Simulation summary

formula & symmetry & system & method & result \\
\hline
NbPtTi2 & Fm-3m & - & hybrid DFT (HSE06) & mean atomic volume 16 Å³/atom \\
antiperovskite Ca3OSn & - & biaxially strained by +1.5% in the (110) plane & PET-OMat-S+D3(BJ) (machine-learned potential) & strain energy per atom 4.266 meV/atom; ⟨σ∥⟩ (tension positive) 2.033 GPa \\